Computed values

ωB97M-V/SMD//B3LYP-D4 gives the aqueous cleavage of the Si-O bond of Si-OH at a corner of the cage Si4O6, whose other corners bear H (a cluster model of SiO2) by F⁻ (3 further explicit waters, etchant at 1 mol/L, associative path) (remark: this method missed its lab check) a ΔE_elec of the intermediate (adduct) vs. separated reactants of -81.8 kJ mol⁻¹, an electronic energy of TS2 (Si-O bond cleavage and H transfer) relative to the separated reactants of 45.0 kJ mol⁻¹ and a ΔE_elec of the product complex vs. separated reactants of 45.5 kJ mol⁻¹. ωB97M-V/SMD//B3LYP-D4 predicts that the cleavage of the Mo–O bond by aqueous F⁻ in the MoO₂(OH)-OMoO₂OH cluster model of MoO₃ (3 further explicit waters, etchant at 1 mol/L, a path on which the metal first binds the new group) (remark: this method missed its lab check; includes the metal's uptake of water; the metal may hold too few waters; forms with a further bridge, which can be much lower, were left out) has an Eel(intermediate) − Eel(separated reactants) with the bond intact and a new non-H2O ligand on the metal of -141.4 kJ mol⁻¹, an electronic energy of TS2 (Mo-O bond cleavage and H transfer) relative to the separated reactants of -87.3 kJ mol⁻¹ and a ΔE_elec of the product complex vs. separated reactants of -122.7 kJ mol⁻¹.